Simulation summary

| formula | system | functional | remark | result |
|---|---|---|---|---|
| reaction Al(CH3CH(CH2)CH3)2(Cp)* → Al(CH3CH(CH2)CH3)2* + (Cp)* on Al/Cu-terminated η2-CuAl(001) (axes b < c < a) | - | harmonic transition-state theory on rev-vdW-DF2 | this method missed its lab check on barriers; an adsorbate's ring lies on the surface, and has nearly left its metal | log10 of the forward rate constant in s⁻¹ at 200 °C 10.7; log10 of the forward rate constant in s⁻¹ at 300 °C 11.4; log10 of the forward rate constant in s⁻¹ at 400 °C 11.8 |
| surface reaction SiCl4* → SiCl3* + Cl* on CsCl-type RuSi (110), Ru/Si-terminated, carrying 12.3 O per nm² beforehand | periodic surface cell of 0.97 square nanometres | harmonic transition-state theory on RPBE//rev-vdW-DF2 | the surface itself rearranges; the layer rearranges into a lower form than its reference; an adsorbed state may be short-lived; the layer has a lower arrangement that the search missed; counts from the reactant's rearranged layer; the search may have missed a lower arrangement of the layer; may include a further rebuilding of the surface; only an estimate, as no saddle converged; may be too fast, as any rise to the separated fragments isn't counted; DFT didn't follow the whole path; the reactant is unbound in this method, so this means little | log10 of the forward rate constant in s⁻¹ at 200 °C -12.2; log10 of the forward rate constant in s⁻¹ at 300 °C -7.8; log10 of the forward rate constant in s⁻¹ at 400 °C -4.8 |
| *AlCl3 → *AlCl2 + *Cl over Mo(110) | - | harmonic transition-state theory on optB88-vdW//rev-vdW-DF2 | the same calculation in rev-vdW-DF2 missed its lab check on barriers; it probably has a faster way to split; no saddle, as the path falls straight to the products; further bonds break past the saddle | log10 of the forward rate constant in s⁻¹ at 200 °C 9.8; log10 of the forward rate constant in s⁻¹ at 300 °C 10.2; log10 of the forward rate constant in s⁻¹ at 400 °C 10.4; lg(k_rev/s⁻¹) at 300 °C, site-normalised, unit coverages 6.7; common logarithm of the reaction probability per molecule striking the surface from the gas at 300 °C 0.0 |
| the reaction Si2H6* + I* → SiH3SiH2* + HI* on Si-terminated HfSi(210) (axes b < c < a) | - | harmonic transition-state theory on optB88-vdW//rev-vdW-DF2 | the same calculation in rev-vdW-DF2 missed its lab check on barriers; an adsorbate has partly split; the barrier may be too low, as DFT didn't follow the whole path; the barrier may be far too high, as the path may not begin at the reactant's lowest pose | base-10 logarithm of the per-site forward rate constant in s⁻¹ at 200 °C and unit coverages -4.0; base-10 logarithm of the per-site forward rate constant in s⁻¹ at 300 °C and unit coverages -0.8; base-10 logarithm of the per-site forward rate constant in s⁻¹ at 400 °C and unit coverages 1.5; lg(k_rev/s⁻¹) at 300 °C, site-normalised, unit coverages 9.0 |
| elementary step CH3C(CH2)NCCHN* → CH3C(CH)NCCHN* + H* at the Co/Si-terminated (110) surface of CoSi2 | - | harmonic transition-state theory on RPBE//rev-vdW-DF2 | - | log10 of the forward rate constant in s⁻¹ at 200 °C 10.4; log10 of the forward rate constant in s⁻¹ at 300 °C 10.9; log10 of the forward rate constant in s⁻¹ at 400 °C 11.3; lg(k_rev/s⁻¹) at 300 °C, site-normalised, unit coverages 9.7 |
| the reaction AlH3(N(CH3)3)* → AlH3* + N(CH3)3* on Al/Sc-terminated Al3Sc(111) precovered with 5.2 I per nm² | 1.16 nm² cell | harmonic transition-state theory on RPBE//rev-vdW-DF2 | the layer rearranges into a higher form than its reference, and a lower one may exist; no saddle was found on the path; may be too fast, as any rise to the separated fragments isn't counted; the reactant is unbound in this method, so this means little | log10 of the forward rate constant in s⁻¹ at 200 °C 7.7; log10 of the forward rate constant in s⁻¹ at 300 °C 8.9; log10 of the forward rate constant in s⁻¹ at 400 °C 9.8 |
| elementary step Al(CH3)3Cl* + * → Al(CH3)2Cl* + CH3* on Al-terminated NiAl(100) | - | harmonic transition-state theory on r²SCAN+rVV10//rev-vdW-DF2 | the same calculation in rev-vdW-DF2 missed its lab check on barriers; a bond is so stretched that an adsorbate may be little more than its pieces | log10 of the forward rate constant in s⁻¹ at 200 °C 12.6; log10 of the forward rate constant in s⁻¹ at 300 °C 12.5; log10 of the forward rate constant in s⁻¹ at 400 °C 12.4 |
| Si2H6* → SiH3SiH2* + H* over Si-terminated NiSi2(111) in the presence of 5.2 CH2CHCH2 per nm² | periodic surface cell of 1.15 square nanometres | harmonic transition-state theory on optB88-vdW//rev-vdW-DF2 | the same calculation in rev-vdW-DF2 missed its lab check on clean surfaces' barriers; the surface itself rearranges; the layer rearranges into a lower form than its reference; the layer has a lower arrangement that the search missed; counts from the reactant's rearranged layer; the search may have missed a lower arrangement of the layer | log10 of the forward rate constant in s⁻¹ at 200 °C -4.4; log10 of the forward rate constant in s⁻¹ at 300 °C -1.4; log10 of the forward rate constant in s⁻¹ at 400 °C 0.7 |
| reaction Rh(cod)(Cp)* → Rh(cyclo[CCH2CH2CHCHCH2CH2CH])(Cp)* + H* on Rh(211) precovered with 11.2 H per nm² | 1.78 nm² cell, cod: 1,5-cyclooctadiene | harmonic transition-state theory on r²SCAN+rVV10//rev-vdW-DF2 | the same calculation in rev-vdW-DF2 missed its lab check on clean surfaces' barriers; an adsorbate's ring lies on the surface, and has nearly left its metal; the barrier may be too high, as the path starts above the reactants' lowest state; the slab's lower magnetic state isn't used; may be too fast, as any rise to the separated fragments isn't counted | log10 of the forward rate constant in s⁻¹ at 200 °C 4.0; log10 of the forward rate constant in s⁻¹ at 300 °C 5.4; log10 of the forward rate constant in s⁻¹ at 400 °C 6.5 |
| elementary step TiF4(ads) + H(ads) → TiF3(ads) + HF(ads) on C54-TiSi2(131) (Si/Ti termination, axes a < b < c) | - | harmonic transition-state theory on optB88-vdW//rev-vdW-DF2 | the same calculation in rev-vdW-DF2 missed its lab check on barriers; the saddle is only one stage's, and another may be higher; DFT didn't follow the whole path | base-10 logarithm of the per-site forward rate constant in s⁻¹ at 200 °C and unit coverages -0.1; base-10 logarithm of the per-site forward rate constant in s⁻¹ at 300 °C and unit coverages 2.4; base-10 logarithm of the per-site forward rate constant in s⁻¹ at 400 °C and unit coverages 4.2; lg(k_rev/s⁻¹) at 300 °C, site-normalised, unit coverages 7.9 |
| reaction Ru(C6H6)(chd)* → Ru(cyclo[CH2CHCHCHCHCH])(C6H6)* + H* on Al-terminated RuAl(100) precovered with 1.2 chd per nm² | 1.61 nm² cell, chd: 1,3-cyclohexadiene | harmonic transition-state theory on RPBE//rev-vdW-DF2 | may be too fast, as any rise to the separated fragments isn't counted; the reactant is unbound in this method, so this means little | log10 of the forward rate constant in s⁻¹ at 200 °C -2.9; log10 of the forward rate constant in s⁻¹ at 300 °C -0.3; log10 of the forward rate constant in s⁻¹ at 400 °C 1.6 |
| cyclo[CCHCHCHCHCH]* + * → cyclo[CCCHCHCHCH]* + H* over Ir(100) | - | harmonic transition-state theory on rev-vdW-DF2 | this method missed its lab check on barriers | log10 of the forward rate constant in s⁻¹ at 200 °C 10.4; log10 of the forward rate constant in s⁻¹ at 300 °C 10.9; log10 of the forward rate constant in s⁻¹ at 400 °C 11.3; lg(k_rev/s⁻¹) at 300 °C, site-normalised, unit coverages 7.0 |